According to r2SCAN+U, CsPuRuO₆ [#74] has an energy above hull of 112 meV/atom and a density of 6.44 g/cm³. At the r²SCAN level, MgRuSbO₆ [#102] shows a mean spins with what they induce (Ru) of 3 μB. According to r2SCAN+rVV10, Li2HgSiTe4 [I-42m] has a distance to the next valence band of 0.00 eV. At the r²SCAN level, Y₂AgAu₃Al₄ [#115] shows a states at the Fermi level per eV per atom of its element (Y 4d) of 0.82, a states at the Fermi level per eV per atom of its element (Ag 4d) of 0.072, a states at the Fermi level per eV per atom of its element (Au 5d) of 0.088 and a states at the Fermi level per eV per atom of its element (Al 3p) of 0.38.